Computed values

We ran harmonic transition-state theory on optB88-vdW//rev-vdW-DF2 on MoO$_2$Cl$_2$* dissociation to MoO$_2$Cl* + Cl* on H/Mo(321) with 10.8 H atoms/nm² (surface cell area 1.11 nm²) (remark: the same calculation in rev-vdW-DF2 missed its lab check on clean surfaces' barriers; a pose with a barely broken bond is lower; an adsorbed state may be short-lived; it may split as it lands; the layer rearranges into a higher form than its reference, and a lower one may exist; may be too fast, as any rise to the separated fragments isn't counted) and found that its log10(k$_1$/s⁻¹), forward step, T = 200 °C is 13.0, its log10(k$_1$/s⁻¹), forward step, T = 300 °C is 13.0 and its log10(k$_1$/s⁻¹), forward step, T = 400 °C is 13.0.
We ran harmonic transition-state theory on rev-vdW-DF2 on the reaction Ru(acac)3* → Ru(CH3C(O)CC(CH3)O)(acac)2* + H* on Ru/Si-terminated CsCl-type RuSi(110) (acac: acetylacetonate) (remark: this method missed its lab check on barriers; the barrier may be too low, as DFT didn't follow the whole path) and found that its log10(k$_1$/s⁻¹), forward step, T = 200 °C is 6.3, its log10(k$_1$/s⁻¹), forward step, T = 300 °C is 7.6, its log10(k$_1$/s⁻¹), forward step, T = 400 °C is 8.6, its log10 of the reverse rate constant in s⁻¹ at 300 °C, per site at unit coverages is -5.3 and its reactive sticking coefficient at 300 °C (log10) is -4.7.
When the reaction CH3N* → CH2N* + H* on N-terminated ε-TaN(10-11) is calculated with harmonic transition-state theory on r2SCAN+rVV10//rev-vdW-DF2 (remark: the same calculation in rev-vdW-DF2 missed its lab check on barriers), the log10(k$_1$/s⁻¹), forward step, T = 200 °C is 4.6, the log10(k$_1$/s⁻¹), forward step, T = 300 °C is 6.0, the log10(k$_1$/s⁻¹), forward step, T = 400 °C is 7.0 and the log10 of the reverse rate constant in s⁻¹ at 300 °C, per site at unit coverages is 0.5.
When the reaction Rh(EtCp)(chd)* → Rh(cyclo[C(CHCH3)CHCHCHCH])(chd)* + H* on Rh(111) (chd: 1,3-cyclohexadiene) is calculated with harmonic transition-state theory on r2SCAN+rVV10//rev-vdW-DF2 (remark: the same calculation in rev-vdW-DF2 missed its lab check on barriers; the slab's lower magnetic state isn't used), the log10(k$_1$/s⁻¹), forward step, T = 200 °C is 10.8, the log10(k$_1$/s⁻¹), forward step, T = 300 °C is 11.2, the log10(k$_1$/s⁻¹), forward step, T = 400 °C is 11.5, the log10 of the reverse rate constant in s⁻¹ at 300 °C, per site at unit coverages is -9.6 and the reactive sticking coefficient at 300 °C (log10) is 0.0.
When the fragmentation of adsorbed CH$_2$NH$_2$ into CH$_2$ and NH$_2$ adspecies on Al-terminated RuAl(100) is calculated with harmonic transition-state theory on r2SCAN+rVV10//rev-vdW-DF2 (remark: the same calculation in rev-vdW-DF2 missed its lab check on barriers; a stray imaginary mode, so a lower structure may lie near), the log10(k$_1$/s⁻¹), forward step, T = 200 °C is 1.6, the log10(k$_1$/s⁻¹), forward step, T = 300 °C is 4.1, the log10(k$_1$/s⁻¹), forward step, T = 400 °C is 5.9 and the log10 of the reverse rate constant in s⁻¹ at 300 °C, per site at unit coverages is 2.8.
When the reaction Mo(N(CH3)2)(NH3)* → Mo(N(CH3)2)(NH2)* + H* on Mo/N-terminated β-Mo2N(001) is calculated with harmonic transition-state theory on optB88-vdW//rev-vdW-DF2 (remark: the same calculation in rev-vdW-DF2 missed its lab check on barriers), the log10(k$_1$/s⁻¹), forward step, T = 200 °C is 7.0, the log10(k$_1$/s⁻¹), forward step, T = 300 °C is 7.9, the log10(k$_1$/s⁻¹), forward step, T = 400 °C is 8.6 and the log10 of the reverse rate constant in s⁻¹ at 300 °C, per site at unit coverages is -2.0.
When the decomposition of surface-bound AlHF$_2$ to surface-bound AlF$_2$ and hydrogen adatom on Ir(111) is calculated with harmonic transition-state theory on optB88-vdW//rev-vdW-DF2 (remark: the same calculation in rev-vdW-DF2 missed its lab check on barriers; a bond is so stretched that an adsorbate may be little more than its pieces; no saddle was found on the path), the log10(k$_1$/s⁻¹), forward step, T = 200 °C is 11.6, the log10(k$_1$/s⁻¹), forward step, T = 300 °C is 12.0 and the log10(k$_1$/s⁻¹), forward step, T = 400 °C is 12.3.
We ran harmonic transition-state theory on rev-vdW-DF2 on the reaction CH2CH* + O* → C2H2* + OH* on Co(0001) (remark: this method missed its lab check on barriers) and found that its log10 of the site-normalized forward rate constant in s⁻¹ at unit coverages, 200 °C is 4.8, its log10 of the site-normalized forward rate constant in s⁻¹ at unit coverages, 300 °C is 6.3, its log10 of the site-normalized forward rate constant in s⁻¹ at unit coverages, 400 °C is 7.3 and its log10 of the reverse rate constant in s⁻¹ at 300 °C, per site at unit coverages is 2.2.
When the dissociation of adsorbed SiFI into adsorbed SiF and I on the Ni/Si-terminated NiSi(111) surface is calculated with harmonic transition-state theory on rev-vdW-DF2 (remark: this method missed its lab check on barriers; the surface itself rearranges; an adsorbate has partly split; the saddle has no imaginary mode on a rigid slab; the saddle is mainly another motion than the bond's breaking), the log10(k$_1$/s⁻¹), forward step, T = 200 °C is 11.1, the log10(k$_1$/s⁻¹), forward step, T = 300 °C is 11.3 and the log10(k$_1$/s⁻¹), forward step, T = 400 °C is 11.4.
When the reaction Ru(C2H5)Cp(CO)2* + O* → Ru(cyclo[CCHCHCHCH])(C2H5)(CO)2* + OH* on Ru(0001) is calculated with harmonic transition-state theory on rev-vdW-DF2 (remark: this method missed its lab check on barriers), the log10 of the site-normalized forward rate constant in s⁻¹ at unit coverages, 200 °C is 2.0, the log10 of the site-normalized forward rate constant in s⁻¹ at unit coverages, 300 °C is 3.9 and the log10 of the site-normalized forward rate constant in s⁻¹ at unit coverages, 400 °C is 5.3.
When the decomposition of surface-bound CH$_3$NCH$_2$ to surface-bound CH$_2$NCH$_2$ and hydrogen adatom on Cu(111) is calculated with harmonic transition-state theory on rev-vdW-DF2 (remark: this method missed its lab check on barriers), the log10(k$_1$/s⁻¹), forward step, T = 200 °C is 1.7, the log10(k$_1$/s⁻¹), forward step, T = 300 °C is 3.5, the log10(k$_1$/s⁻¹), forward step, T = 400 °C is 4.7, the log10 of the reverse rate constant in s⁻¹ at 300 °C, per site at unit coverages is 8.2 and the reactive sticking coefficient at 300 °C (log10) is -6.7.
When the reaction star-C4* → CCC* + C* on Ni-terminated δ-Ni2Si(100) (axes b < a < c) (star-C4: three bare carbon atoms around a fourth) is calculated with harmonic transition-state theory on RPBE//rev-vdW-DF2 (remark: the surface itself rearranges), the log10(k$_1$/s⁻¹), forward step, T = 200 °C is 4.7, the log10(k$_1$/s⁻¹), forward step, T = 300 °C is 6.2 and the log10(k$_1$/s⁻¹), forward step, T = 400 °C is 7.3.
When the reaction Al(CH2CHCH2)I* → AlI* + CH2CHCH2* on Al/Ni-terminated NiAl(110) is calculated with harmonic transition-state theory on optB88-vdW//rev-vdW-DF2 (remark: the same calculation in rev-vdW-DF2 missed its lab check on barriers; the saddle has no imaginary mode on a rigid slab), the log10(k$_1$/s⁻¹), forward step, T = 200 °C is 6.2, the log10(k$_1$/s⁻¹), forward step, T = 300 °C is 7.1, the log10(k$_1$/s⁻¹), forward step, T = 400 °C is 7.8 and the log10 of the reverse rate constant in s⁻¹ at 300 °C, per site at unit coverages is 10.5.
We ran harmonic transition-state theory on optB88-vdW//rev-vdW-DF2 on the reaction Ti(N(CH3)2)* + H* → Ti* + HN(CH3)2* on Si-terminated C54-TiSi2(111) (remark: the same calculation in rev-vdW-DF2 missed its lab check on barriers; only an estimate, as no saddle converged) and found that its log10 of the site-normalized forward rate constant in s⁻¹ at unit coverages, 200 °C is -1.5, its log10 of the site-normalized forward rate constant in s⁻¹ at unit coverages, 300 °C is 1.0, its log10 of the site-normalized forward rate constant in s⁻¹ at unit coverages, 400 °C is 2.8 and its log10 of the reverse rate constant in s⁻¹ at 300 °C, per site at unit coverages is 9.5.
We ran harmonic transition-state theory on rev-vdW-DF2 on the reaction CHOH* → CH* + OH* on Al/Co-terminated CoAl(110) (remark: this method missed its lab check on barriers) and found that its log10(k$_1$/s⁻¹), forward step, T = 200 °C is 12.8, its log10(k$_1$/s⁻¹), forward step, T = 300 °C is 12.9, its log10(k$_1$/s⁻¹), forward step, T = 400 °C is 12.9 and its log10 of the reverse rate constant in s⁻¹ at 300 °C, per site at unit coverages is 1.8.
We ran harmonic transition-state theory on r2SCAN+rVV10//rev-vdW-DF2 on cleavage of iodine from surface-bound SiClI$_2$, with SiClI and I both staying adsorbed, on tetragonal MoSi$_2$(112) terminated by silicon (remark: the same calculation in rev-vdW-DF2 missed its lab check on barriers) and found that its log10(k$_1$/s⁻¹), forward step, T = 200 °C is 11.8, its log10(k$_1$/s⁻¹), forward step, T = 300 °C is 11.8, its log10(k$_1$/s⁻¹), forward step, T = 400 °C is 11.9 and its log10 of the reverse rate constant in s⁻¹ at 300 °C, per site at unit coverages is 7.3.